DFT results

[r²SCAN + spin-orbit coupling] NaAsS2 in P2_1/c, monoclinic: Seebeck coefficient at zero doping and 900 K with 1/τ(E) ∝ DOS(E) = -897 μV K⁻¹